| formula | space group | system | theory | remark | E_surf [J/m^2] | expt. |
|---|---|---|---|---|---|---|
| zabuyelite (Li₂CO₃) | - | (0 0 1) surface, 5.6 Å slab | GGA-PBEsol | - | 0.2 | - |
| PdFeSi₄ | R-3m, rhombohedral | (11-20) surface, 7.5 Å slab | r2SCAN+rVV10 | doubtful: it includes the strain energy of another functional's geometry | 1.8 | - |
| Co | Fm-3m, cubic | (0 0 1) surface, 3.5 Å slab | DFT-LDA | doubtful: it includes the strain energy of another functional's geometry | 3.2 | Co (Fm-3m): mean surface energy 1.95 J/m² (solid-vapour, near melting point) |
| sphalerite-type CdSe | - | (1 1 0) surface, 10.8 Å slab | PET-OMat-S (machine-learned potential) | - | 0.3 | - |